Computed values

SnZnPSb(010) surface [Cc], 4.2 Å thin film by HISS → valence band maximum below the vacuum level 5.58 eV